Calculated properties

1. 1T-CoSe2: r2SCAN+rVV10 colour CIELAB (L*) 75, colour CIELAB (a*) 3, colour CIELAB (b*) -1, colour CIELAB (C*) 3
2. orthorhombic Ni5Cu (space group Cmmm): r²SCAN colour CIELAB (L*) 86, colour CIELAB (a*) 0.00, colour CIELAB (b*) 2, colour CIELAB (C*) 2
3. cubic Mn3Sn (space group Pm-3n): r²SCAN colour CIELAB (L*) 78, colour CIELAB (a*) 1, colour CIELAB (b*) 7, colour CIELAB (C*) 7
4. tetragonal Pd6AgAu (space group P4/mmm): r²SCAN colour CIELAB (L*) 84, colour CIELAB (a*) 0.00, colour CIELAB (b*) 4, colour CIELAB (C*) 4
5. cubic NbMnIrGa (space group F-43m): r²SCAN colour CIELAB (L*) 77, colour CIELAB (a*) -4, colour CIELAB (b*) 4, colour CIELAB (C*) 6
6. monoclinic Rb2Au2Sn (space group C2/c): r²SCAN colour CIELAB (L*) 74, colour CIELAB (a*) 1, colour CIELAB (b*) -3, colour CIELAB (C*) 3
7. BaAgAuSn2 (space group I-4m2): r²SCAN colour CIELAB (L*) 75, colour CIELAB (a*) -2, colour CIELAB (b*) -4, colour CIELAB (C*) 5
8. Pt3Ag7 (space group C2/m): r²SCAN colour CIELAB (L*) 81, colour CIELAB (a*) 2, colour CIELAB (b*) 6, colour CIELAB (C*) 6
9. orthorhombic Ca2AgAu (space group Pmc21): r²SCAN colour CIELAB (L*) 82, colour CIELAB (a*) 1, colour CIELAB (b*) 2, colour CIELAB (C*) 2
10. monoclinic Mg4Pd2Sn5 (space group P2/m): r²SCAN colour CIELAB (L*) 91, colour CIELAB (a*) -1, colour CIELAB (b*) 3, colour CIELAB (C*) 3
11. orthorhombic Ti5Sn2P2 (space group Cmce): r²SCAN colour CIELAB (L*) 75, colour CIELAB (a*) 1, colour CIELAB (b*) 3, colour CIELAB (C*) 3
12. orthorhombic BaRhGa2 (space group Cmcm): r²SCAN colour CIELAB (L*) 76, colour CIELAB (a*) 2, colour CIELAB (b*) 10, colour CIELAB (C*) 10
13. La2ScIn (space group I4/mmm): r²SCAN colour CIELAB (L*) 84, colour CIELAB (a*) 0.00, colour CIELAB (b*) 0.00, colour CIELAB (C*) 1
14. tetragonal Sr2Pd4Sn3Si (space group P-4m2): r²SCAN colour CIELAB (L*) 85, colour CIELAB (a*) -1, colour CIELAB (b*) 16, colour CIELAB (C*) 16
15. rhombohedral Ni3PtAl4 (space group R3): r²SCAN colour CIELAB (L*) 74, colour CIELAB (a*) -3, colour CIELAB (b*) -3, colour CIELAB (C*) 4
16. LaPdAgAu (space group R3m): r²SCAN colour CIELAB (L*) 75, colour CIELAB (a*) 3, colour CIELAB (b*) 2, colour CIELAB (C*) 3
17. NiPd5Zn6 (space group Cmmm): r²SCAN colour CIELAB (L*) 80, colour CIELAB (a*) 1, colour CIELAB (b*) 5, colour CIELAB (C*) 5
18. orthorhombic La2Au3Ga (space group Pmm2): r²SCAN colour CIELAB (L*) 78, colour CIELAB (a*) 0.00, colour CIELAB (b*) 9, colour CIELAB (C*) 9
19. monoclinic Nb2PdS5 (space group C2/m): r²SCAN colour CIELAB (L*) 64, colour CIELAB (a*) -1, colour CIELAB (b*) -3, colour CIELAB (C*) 3
20. orthorhombic AgZn3Ga (space group Cmcm): r²SCAN colour CIELAB (L*) 90, colour CIELAB (a*) -1, colour CIELAB (b*) -3, colour CIELAB (C*) 3
21. tetragonal Sc5Au4Sn (space group P4/mmm): r²SCAN colour CIELAB (L*) 72, colour CIELAB (a*) 5, colour CIELAB (b*) 6, colour CIELAB (C*) 8
22. orthorhombic YPdGe2 (space group Immm): r²SCAN colour CIELAB (L*) 77, colour CIELAB (a*) 2, colour CIELAB (b*) 2, colour CIELAB (C*) 3
23. monoclinic CuAu3Al (space group C2/m): r²SCAN colour CIELAB (L*) 86, colour CIELAB (a*) 2, colour CIELAB (b*) 15, colour CIELAB (C*) 15
24. monoclinic CaLa2ScTe4 (space group P2/m): r2SCAN+rVV10 colour CIELAB (L*) 43, colour CIELAB (a*) 7, colour CIELAB (b*) -16, colour CIELAB (C*) 17